Calculated properties

We ran r2SCAN-D4/SMD//B3LYP-D4 on the aqueous cleavage of the Si-Ge bond of SiH2(OH)-Ge(SiH3)3 (a cluster model of SiGe) by HF (3 further explicit waters, etchant at 1 mol/L, associative path) (remark: this method missed its lab check) and found that its Gibbs energy of the reactant complex relative to the separated reactants (25 °C) is 16.5 kJ/mol, its Gibbs energy of the first transition state relative to the separated reactants (Si-F forms and 2 H transfers, 25 °C) is 48.0 kJ/mol, its Gibbs energy of the first intermediate relative to the separated reactants (adduct, 25 °C) is 38.0 kJ/mol, its Gibbs energy of the second intermediate relative to the separated reactants (with the bond broken and a new group on the center, 25 °C) is 22.6 kJ/mol, its Gibbs energy of the third transition state relative to the separated reactants (H transfer, 25 °C) is 19.9 kJ/mol and its Gibbs energy of the product complex relative to the separated reactants (25 °C) is -65.2 kJ/mol.
When an In atom (bonded to 5 O; 3.74 Å from the defect) at interstitial H (charge -1; as a hydroxyl; nearest metals Ga at 2.5 Å, In at 2.7 Å, Zn at 3.0 Å, In at 3.4 Å and In at 3.5 Å) in amorphous phase of InGaZnO4 (270 K/ps quench) is calculated with HSE06 on r2SCAN geometries (remark: such values missed their lab check, which had only other elements; a learned potential made the glass; it may ionize in a larger cell; metals trap two of the electrons, and in HSE06 such forms are almost never as stable as charge +1), the quadrupole coupling C_Q of ¹¹⁵In is -247 MHz.
We ran r2SCAN+rVV10 on the etch step *Al + *NH2 + HF(g) + H2O(g) → *Al-F + H2O(g) + NH3(g) (HF turning NH2 into NH3, with H2O as the proton's relay) on AlN(0001) with 75% of the top-layer Al atoms terminated by NH2 and 25% by NH3 (1.00 nm² surface cell) (remark: one edge is a state of the slab's back; the polar slab has an unscreened field) and found that its highest occupied level of the slab (before the step, relative to vacuum) is -5.24 eV, its lowest unoccupied level of the slab (before the step, relative to vacuum) is -2.39 eV, its highest occupied level of the slab (after the step, with any gaseous product gone, relative to vacuum) is -5.42 eV and its lowest unoccupied level of the slab (after the step, with any gaseous product gone, relative to vacuum) is -2.77 eV.
We ran scalar-relativistic r2SCAN on an isolated neutral V–Sb atom pair (energies in the center-of-mass system, collision at zero impact parameter, lowest state found) (remark: not checked against measurements; r2SCAN's free V atom has a configuration that isn't the lowest in CCSD(T)) and found that its distance of closest approach (at 1 eV) is 1.946 Å, its distance of closest approach (at 3 eV) is 1.850 Å, its distance of closest approach (at 10 eV) is 1.649 Å, its distance of closest approach (at 30 eV) is 1.409 Å and its distance of closest approach (at 100 eV) is 1.126 Å.
We ran rev-vdW-DF2//r2SCAN+rVV10 on an inhibitor layer of (dimethylamino)dimethyl(octyl)silane (bound by SiMe2(nOct)(NMe2) → SiC12H28N* + ½ H2) on bare Cu(111) surface (1.48 nm² supercell) (remark: r2SCAN+rVV10 missed its lab check on layers' densities and losses) and found that its reaction energy per added molecule (from 0 to 0.7 per nm²) is -0.66 eV, its reaction energy per added molecule (from 0.7 to 1.3 per nm²) is -0.45 eV and its reaction energy per added molecule (from 1.3 to 2 per nm²) is 0.48 eV.
We ran r2SCAN meta-GGA on a freestanding [111]-oriented nanowire, 0.42 nm in diameter, of PtAl (P2_13, #198) (wire stoichiometry Al4Pt4, 8 atoms in the 1D unit cell) (remark: partly reconstructed from the ideal cut) and found that its density of states at the Fermi level (broadened, with the Fermi level inside its gap) is 0.0003 states/(eV atom).
When an O atom (bonded to 1 In, 2 Ga and 1 Zn; 2.05 Å from the defect) at interstitial H (charge -1; as a hydroxyl; nearest metals Ga at 2.4 Å, Zn at 2.6 Å, Ga at 2.6 Å, Ga at 2.6 Å and In at 2.9 Å) in amorphous In-Ga-Zn oxide (In:Ga:Zn = 2:1:1) is calculated with r2SCAN meta-GGA (remark: such values missed their lab check; a learned potential made the glass; the structure isn't a minimum in HSE06; metals trap two of the electrons, and in HSE06 such forms are almost never as stable as charge +1; includes a lasting rearrangement of the glass; the sign means little, as η is near 1), the quadrupole coupling C_Q of ¹⁷O is 2.18 MHz and the field-gradient asymmetry η is 0.95.
When a Cl atom (in a molecule with no bond to the surface; bonded to Si; one of 6 alike) of intact adsorbed Si2Cl6 on amorphous SiO2 surface with OH at an areal density of 4.1 nm⁻² (coverage = 0.69/nm2) is calculated with HSE06 ΔSCF on r2SCAN+rVV10 geometries (remark: its lab check passed, but had no case like this; one small patch, and a learned potential made the glass; the surface is metastable, as it has a lower form), the core-level Cl 2p3/2 binding energy (from the vacuum level of the adsorbate-free surface, calibrated to one measured line) is 205.85 eV.
When missing oxygen atom in amorphous Ga-Zn oxide with an Ga-to-Zn atomic ratio of 1:5 (site-averaged value) is calculated with HISS (remark: a learned potential made the glass; leaves out levels buried in the valence band, so may be too shallow), the filled Kohn-Sham defect level relative to the conduction band minimum (charge 0) is -2.17 eV.
We ran r2SCAN meta-GGA on polar orthorhombic (Pca21) HfO2 with Gd on 6.25% of the cation sites and compensating vacancies on 1.56% of the O sites ((001) film at -2% biaxial strain, one quasi-random Hf30Gd2O63 cell) (remark: not checked against measurements) and found that its mean static permittivity (at fixed strain) is 20.4, its static permittivity normal to the film (at fixed strain) is 22.2, its mean optical permittivity is 4.68, its static permittivity along the long axis a (at fixed strain) is 18.0, its static permittivity along b (at fixed strain) is 21.1 and its static permittivity along the polar axis c (at fixed strain) is 22.2.
When C (carbon) (Fd-3m, #227) (pure shear stress on the (111) plane in the [11-2] direction) is calculated with r2SCAN meta-GGA, the true shear stress (at 1.4% shear strain) is 7.26 GPa, the true shear stress (at 3.5% shear strain) is 17.8 GPa, the true shear stress (at 7% shear strain) is 34.3 GPa, the true shear stress (at 10.5% shear strain) is 49.2 GPa, the true shear stress (at 14% shear strain) is 62.5 GPa and the true shear stress (at 17.5% shear strain) is 74.0 GPa.
We ran optB86b-vdW on a heterobilayer with GaSe-structured GaTe on top of polar α-In2Se3 (1×1 on 1×1 cells, the polar layer strained to fit, the polar layer's dipole towards GaSe-type GaTe, which lies on its fourfold side) (remark: not checked against measurements) and found that its conduction band edge of GaSe-type GaTe relative to the vacuum below the polar layer is -5.368 eV.